Calculated properties

* C10H22MgO2 (#15): r2SCAN r²SCAN energy gap without spin-orbit interaction 3.66 eV
* KH2PO4 (#2): r2SCAN r²SCAN energy gap without spin-orbit interaction 5.99 eV [measured: KH2PO4 (I-42d): band gap 7.0 eV (298 K)]
* Na2SrMg(PO4)2 (#14): r2SCAN r²SCAN energy gap without spin-orbit interaction 6.06 eV
* BaY2F8 (I-42m): r2SCAN r²SCAN energy gap without spin-orbit interaction 7.83 eV
* InGaF6 (R-3): r2SCAN r²SCAN energy gap without spin-orbit interaction 5.53 eV
* BaSrZnP2 (Cmc21): r2SCAN r²SCAN energy gap without spin-orbit interaction 0.93 eV
* C36H36Fe2O2S2Sn (#1): r2SCAN r²SCAN energy gap without spin-orbit interaction 2.92 eV
* LiTl2AsBr6 (#148): r2SCAN r²SCAN energy gap without spin-orbit interaction 2.76 eV
* monoclinic cacodylic acid (C2H7AsO2): r2SCAN r²SCAN energy gap without spin-orbit interaction 5.45 eV
* C12H10Cl2N2S2 (Cc): r2SCAN r²SCAN energy gap without spin-orbit interaction 2.69 eV
* TaOI2Cl (#12): r2SCAN r²SCAN energy gap without spin-orbit interaction 1.31 eV
* RbSb (#19): r2SCAN r²SCAN energy gap without spin-orbit interaction 0.86 eV [measured: band gap 0.88 eV]
* Y2SiO4Se (Pbcm): r2SCAN r²SCAN energy gap without spin-orbit interaction 3.04 eV
* HgGaSeBr (#156): r2SCAN r²SCAN energy gap without spin-orbit interaction 1.36 eV
* K3La3CeS8 (#166): r2SCAN r²SCAN energy gap without spin-orbit interaction 1.63 eV
* RbScGa2Cl6 (R3): r2SCAN r²SCAN energy gap without spin-orbit interaction 3.12 eV
* Sr2ZnZrS5 (#36): r2SCAN r²SCAN energy gap without spin-orbit interaction 1.21 eV
* Tl2GaBr3 (#71): r2SCAN r²SCAN energy gap without spin-orbit interaction 2.01 eV
* TlCeNbO5 (C2/c): r2SCAN r²SCAN energy gap without spin-orbit interaction 2.16 eV
* Ac2CuP2O (#12): r2SCAN r²SCAN energy gap without spin-orbit interaction 0.15 eV
* K2TlAcO4 (#10): r2SCAN r²SCAN energy gap without spin-orbit interaction 1.04 eV
* PbCPH6Br3 (#6): r2SCAN r²SCAN energy gap without spin-orbit interaction 2.19 eV
* K3Na4Si3(BF4)F18 (#44): r2SCAN r²SCAN energy gap without spin-orbit interaction 8.23 eV
* TlSrVO4 (#19): r2SCAN r²SCAN energy gap without spin-orbit interaction 3.45 eV